Simulation summary

cubic In$_2$O$_3$, nearest-neighbor Va$_\text{In}$–N$_\text{O}$ pair, q = +1, S = 1/2, 6-fold coordinated In site with a mean O–In distance of 2.19 Å, approximate C1 symmetry
functional: PBEsol on HSE06 geometries
remark: this charge is never the stable one
net unpaired spin on all indium atoms combined: 0.08 electrons
net unpaired spin on all nitrogen atoms combined: 0.58 electrons
net unpaired spin on all oxygen atoms combined: 0.34 electrons